compound, space group, method, DOS at the Fermi level [per eV per atom]
Sc2MgCu2Au2Al, P-4m2, DFT (r2SCAN), 0.49